Computed values

Formula & Symmetry & Case & lab value & Method & Remark & Result \\
\hline
C5 Si4 Sn1 & I-4m2, no. 119 & (100)-plane biaxial strain: -1.5% & - & PBEsol & - & lattice constant c 22.21 Å; density 4.371 g/cm³; mean distance to the nearest neighbour 1.904 Å; shortest distance from Sn to its first shell of neighbours 2.099 Å; longest distance from Sn to its first shell of neighbours 2.104 Å; strain normal to the (100) plane 0.591 % \\
molybdenum monoarsenide & P63/mmc, no. 194 & - & - & PBEsol & - & formation energy -0.27 eV/atom \\
indium(II) telluride & - & isolated sheet & - & revPBE+D3(BJ) & - & mean in-plane Young's modulus of the sheet 17.40 N/m \\
O5 Sn1 W1 & Pm, no. 6 & (010)-plane biaxial strain: +0.75% & - & r2SCAN & - & volume 13.8 Å³/atom \\
C5 Si3 Sn2 & R3m, no. 160 & - & - & r²SCAN+rVV10 & doubtful: it includes the strain energy of another functional's geometry & formation energy 0.68 eV/atom \\
Fe1 S2 Se2 Zr2 & Cm, no. 8 & (001)-plane biaxial strain: -1% & - & PBE & - & longest distance from Fe to its first shell of neighbours 2.453 Å; strain normal to the (001) plane 0.812 % \\
cinnabar HgTe & P3121 & - & HgTe (phase not stated): band gap 0.0 eV (zero-gap material) & RPBE & - & calculated band gap 0.40 eV \\
NaLaTi2O6 & P4/mmm & - & - & MACE-MPA-0 (machine-learned potential) & - & volume 12.0 Å³/atom \\
Na4SiGeO6 & Cm & at 6 GPa & - & PBE & - & calculated smallest direct gap 3.932 eV \\
In1 Na3 O2 & Pmmm, no. 47 & - & - & PBEsol & - & density of states within about 0.4 eV of the Fermi level 0.247 states/eV per atom \\
Ga4 In1 P5 & Imm2, no. 44 & +4.5% uniaxial strain parallel to [100] & - & PBE & - & lattice constant a 4.129 Å; lattice constant b 19.78 Å; lattice constant c 5.486 Å; density 4.067 g/cm³; mean distance to the nearest neighbour 2.403 Å; shortest distance from P to its first shell of neighbours 2.382 Å \\
C & P43212 & - & C (diamond, Fd-3m): band gap 5.33 eV (indirect) & GW (G₀W₀@PBE) & - & calculated band gap 6.34 eV \\